DFT results

Calculations on a vacancy on the gallium sublattice next to a substitutional silicon impurity at the gallium site (VGa–SiGa) in InGaZnO4 (indium gallium zinc oxide) (P2/m, No. 10) (with its cations ordered, net spin 1 μB at charge -1 and 0 μB at charge -2, in a metastable form at charge -1) with hybrid DFT (HSE06) (remark: one charge is never the lowest (negative U)) yield a configuration coordinate displacement ΔQ for the -1/-2 transition of 3.14 amu^½ Å and a peak atomic displacement for the -1/-2 charge-state pair of 0.18 angstrom.
Calculations on S trapped at a vacancy in Ni (nickel) (Fm-3m, No. 225) (ferromagnetic, S next to 12 Ni, including the vacancy's formation, S taken from H2S with release of H2) with r²SCAN on rescaled RPBE geometries (remark: not checked against measurements; this functional tends to overestimate metals' moments) yield an E_sol (no ZPE) of 0.82 eV and a heat of solution with the ZPE correction calculated in RPBE of 0.70 eV.
With optB88-vdW//rev-vdW-DF2, we obtain for the reaction Ni(iPr-dad)2(g) + AlH3(N(CH3)3)(g) → NiAl(s) + 2 iPr-dad(g) + N(CH3)3(g) + 3/2 H2(g) (iPr-dad: 1,4-diisopropyl-1,4-diazabutadiene) (remark: this method missed its lab check, putting depositions too far uphill) a reaction energy from total electronic energies of -0.13 eV, a Gibbs free energy of reaction at 200 °C and 1 bar partial pressure of each gas of -2.17 eV, a Gibbs free energy of reaction at 300 °C and 1 bar partial pressure of each gas of -2.57 eV and a Gibbs free energy of reaction at 400 °C and 1 bar partial pressure of each gas of -2.96 eV.
Calculations on Ga on Al's site next to a vacancy of Al in wurtzite AlN (P63mc) (net spin 2 μB at charge -1 and 1 μB at charge -2) with DFT (r2SCAN) (remark: this method missed its lab check) yield an E(−1/−2) - E_VBM of 1.89 eV and an E_CBM - E(−1/−2) of 3.01 eV.
Calculations on the reactant complex of the gas-phase addition WO2Cl2 + SiH3N(CH3)2 → WO(N(CH3)2)(SiH3O)Cl2 (singlet) with PBE0-D3(BJ)//ωB97X-D3(BJ) (remark: not checked against measurements) yield a relative enthalpy ΔH at 298 K (isolated reactants taken as zero) of -69.6 kJ mol⁻¹.
Calculations on randomly placed Cr atoms on W sites in W (wolfram) (Im-3m, No. 229) (6.0 per 100 lattice sites) with DFT (PBEsol) yield a typical nearest-neighbour Cr–Cr separation of 3.18 angstrom, a typical nearest-neighbor distance from Cr to W of 2.66 angstrom and a typical nearest-neighbour W–W separation of 2.69 angstrom.
Calculations on the reaction BH2* + H* → BH* + H2(g) (elimination from an adsorbed fragment; the group's H leaves with the other site's H) at neighbouring atoms of two dimers in one row (Si-BH2 and Si-H) on otherwise H-covered Si(001) with a (2×1) reconstruction (2.36 nm² cell) with HSE06-D3(BJ)//r²SCAN+rVV10 (remark: not checked against measurements) yield a reaction energy with products at infinite separation of 1.19 eV.
With r²SCAN+rVV10, we obtain for the etch step *GaF3 + HCl(g) → *GaF3-Cl + H (on 1 O), where Cl is shared with Ga (HCl splitting its H-Cl bond) on fluorinated β-Ga2O3(010), with 2.9 terminal F and 8.7 bridging F per nm² (1.37 nm² cell) (remark: the surface is metastable, as it has a lower form; charges from the smooth valence density) a total Bader charge of the gas-derived atoms at the transition state of 0.00 e.
With RPBE, we obtain for a single Y atom adsorbed on Cu(100) (remark: the same calculation in r2SCAN+rVV10 missed its lab check on metal adatoms) an E_ads (vs. isolated atom, negative = bound) of -3.485 eV.
Calculations on the reaction N2H4 → NHNH2* + H* (dissociative adsorption) on adsorbate-free Pt(111) (1.07 nm² cell) with r²SCAN+rVV10 (remark: this method missed its lab check on barriers; its electronic state is in doubt) yield a transition-state energy relative to the adsorbed state of 0.84 eV, a ΔE‡ measured from the infinitely separated reactants of -0.86 eV and an E_a,rev of 0.55 eV.
Calculations on the band of the rock of CH3 bonded to N (mixed with the antisymmetric N-C stretch of CH3 bonded to N; the 4th highest in wavenumber of 4 such; one mode per cell) at the reacting site after the step SiMe3(NMe2) → SiMe3* + NMe2* on O-covered Mo(110) (2×1, 0.5 ML, threefold hollows) (1.1 nm² cell) with r²SCAN+rVV10 (remark: not checked against measurements; the product may have lower forms) yield a per-cell infrared absorption intensity for light polarized normal to the surface of 0.1 km/mol.
Calculations on hydrogen at an interstitial site next to a substitutional sulfur impurity at the arsenic site (H_i–S_As) in cubic gallium(III) arsenide (charge +1, spin 1/2, about C3v symmetry, nucleus: Ga with 1 H at 1.76 Å and 3 As at 2.42 Å, 3.36 Å from the atom with the most spin) with hybrid DFT (HSE06) (remark: this charge is never the stable one; the isotropic part lacks core polarization) yield an A_iso(⁶⁹Ga) of 423 MHz and a b(⁶⁹Ga) (axial hf term, A∥ = a + 2b) of 89.1 MHz.
Calculations on WC (tungsten monocarbide) (P-6m2, No. 187) (WC-type structure, in biaxial tension in (10-10), equal strains in the plane, free along its normal) with DFT (r2SCAN) yield a bond distance r_W–C (bond with the largest elongation, ε_biaxial = 0%) of 2.199 angstrom, a bond distance r_W–C (bond with the largest elongation, ε_biaxial = 0.8%) of 2.211 angstrom, a bond distance r_W–C (bond with the largest elongation, ε_biaxial = 2%) of 2.231 angstrom, a bond distance r_W–C (bond with the largest elongation, ε_biaxial = 4%) of 2.265 angstrom, a bond distance r_W–C (bond with the largest elongation, ε_biaxial = 6%) of 2.301 angstrom and a bond distance r_W–C (bond with the largest elongation, ε_biaxial = 8%) of 2.339 angstrom.
With DFT (r2SCAN), we obtain for Ga-doped diamond (Fd-3m) with [Ga] = 5.5×10²¹ cm⁻³ (3.12 at.% on C sites) (periodic array of neutral dopants, at the undoped r2SCAN lattice, no spin-orbit coupling) (remark: not checked against measurements; its carriers are neither clearly free nor bound; the valence band edge is ill-defined) a computed average in-gap impurity band energy relative to the VBM of 0.26 eV, a computed E_bottom(in-gap impurity band) − E_V of -0.37 eV, a computed upper limit of the impurity-induced band of gap states above the valence band maximum (VBM) of 0.94 eV, an occupancy of the in-gap impurity band of 59 %, a fraction of the in-gap impurity band localized on Ga of 21 % and a total projected weight of the in-gap impurity states on Ga's neighbors of 33 %.
With HSE06 on r²SCAN geometries, we obtain for an O atom (bonded to 2 In and 1 Ga; 2.50 Å from the defect) at interstitial H (charge -1; as H on metal; nearest metals In at 1.8 Å, In at 2.3 Å, Ga at 2.4 Å, Ga at 2.6 Å and Ga at 2.9 Å) in non-crystalline In-Ga oxide of metal composition In:Ga = 3:1 (remark: such values missed their lab check; a learned potential made the glass; it may ionize in a larger cell; usually not the lowest form at this charge) a ¹⁷O QCC (C_Q) of 4.67 MHz.
Calculations on a polar Pca2_1 Hf0.5Zr0.5O2(001) slab between the O faces of two IrO2(100) electrodes shorted together (8 cation planes thick, ordered alloy, rutile IrO2 strained to fit the film, abrupt single-domain model, polarization counted from cubic fluorite, with 1/2 N added for each outermost cation at its top interface, polarized toward the top interface, planes counted from the interface that the polarization points away from) with r²SCAN+rVV10 (remark: not checked against measurements) yield a DOS(E_F) of cation plane 7 of 0.0034 per eV per cation and a DOS(E_F) of cation plane 8 of 0.049 per eV per cation.
Calculations on the etch step (*Ge)GeH3 → *GeH + GeH2(g) (GeH2 leaving) on Ge(111), with one H on each top Ge atom (1.25 nm² cell) with rev-vdW-DF2//r²SCAN+rVV10 (remark: r2SCAN+rVV10 missed its lab check on barriers; a lower path may exist; the products lie above the transition state; the saddle covers only part of the step) yield a ΔE‡ of 1.42 eV and an effective activation energy E_a,eff (largest rise from any state to any subsequent state, desorption included) of 2.20 eV.
With DD-PBE0 on HSE06 geometries, we obtain for a substitutional chromium impurity at the aluminum site (CrAl) in sapphire (aluminium oxide) (charge -1, spin 2, about C1 symmetry, nucleus: Cr with 6 O at 1.97 to 2.20 Å, part of the defect and with the most spin) (remark: not checked against measurements) a ⁵³Cr quadrupole coupling constant of -38.3 MHz.
With r²SCAN+rVV10, we obtain for the reaction Si-O + HBr → Si-Br + H-O of one molecule with one Si-O bond in carbon-doped oxide (SiCOH) with one CH3 for every three Si (amorphous Si30C10O55H30 model) (at one 1.61 Å bond picked as typical, with the attacked Si bonded to 4 O, and the leaving O to 2 Si at an angle of 138° to the bond) (remark: not checked against measurements; the glass is a bond-switching model) an initial-state energy (molecule next to the bond) referenced to the free gas and the bare glass of -0.44 eV.
With hybrid DFT (HSE06), we obtain for a Si vacancy near the interface of pseudomorphic Ge on Si(001) (4.8 Å into the Si from interface 1, at a site bonded to 4 Si) (remark: one site in one model; one charge is only metastable; this method missed its lab check) an ε_vert(0→-1) − E_V(Ge) of 0.01 eV, a reorganisation energy released in charge state -1 after vertical charge transition from 0 of 0.21 eV, an ε_vert(-1→0) − E_V(Ge) of -0.36 eV, a reorganisation energy released in charge state 0 after vertical charge transition from -1 of 0.16 eV and a configuration coordinate displacement ΔQ for the 0/-1 transition of 3.8 amu^½ Å.
Calculations on GaN (space group P63mc) doped with 2.7×10²¹ cm⁻³ Zr (6.25% of the Ga sublattice) (periodic array of neutral dopants, at the undoped r2SCAN lattice, no spin-orbit coupling) with HSE06 on r²SCAN geometries (remark: not checked against measurements; dopant states pin the Fermi level, so the carrier count is an estimate) yield an rms electron–defect scattering matrix element of the dopant multiplied by supercell volume Ω, for q = 0.61 Å⁻¹ at 1.21 eV from the conduction band edge of 38 eV Å³.
With harmonic transition-state theory on rev-vdW-DF2, we obtain for the reaction Rh(CH2CHCHCH2)(Cp)* → Rh(cyclo[CCHCHCHCH])(CH2CHCHCH2)* + H* on Rh(111) precovered with 5.7 NH per nm² (1.57 nm² cell) (remark: this method missed its lab check on clean surfaces' barriers; an adsorbate's ring lies on the surface, and has nearly left its metal; an adsorbed state may be short-lived; may be too fast, as any rise to the separated fragments isn't counted) a log10 k_f(200 °C) in s⁻¹ of 9.6, a log10 k_f(300 °C) in s⁻¹ of 10.2 and a log10 k_f(400 °C) in s⁻¹ of 10.6.
Calculations on the gas-phase ligand exchange via proton transfer HfCl4 + HN(CH3)2 → Hf(N(CH3)2)Cl3 + HCl with transition-state theory with Eckart tunneling on PBE0-D3(BJ)//ωB97X-D3(BJ) (remark: the same calculation in ωB97M-V missed its lab check on rates) yield a log10(k_∞/cm³ molecule⁻¹ s⁻¹) at 100 °C of -21.3, a log10(k_∞/cm³ molecule⁻¹ s⁻¹) at 200 °C of -19.7, a log10(k_∞/cm³ molecule⁻¹ s⁻¹) at 300 °C of -18.6 and a log10(k_∞/cm³ molecule⁻¹ s⁻¹) at 400 °C of -17.8.
Calculations on the band of the free O-H stretch of hydrogen-bonded OH2 bonded to La (one mode per cell) at the reacting site after the step La-O-H* + Hf(NMe2)4 → La-O-Hf(NMe2)3* + HNMe2 (earlier: LaCp3 binds at O-H and loses Cp as CpH, then H2O replaces the grafted group's Cp with OH, releasing CpH (twice)) on hydroxylated α-cristobalite SiO2(101) (single silanols, 4.9 OH/nm²) (1.6 nm² cell) with DFT (PBEsol) (remark: such values missed their lab check in r2SCAN+rVV10; another conformer than in r2SCAN+rVV10; other bonds also changed, which the equation doesn't show; the product may have lower forms) yield a harmonic frequency ω of 3742 cm⁻¹.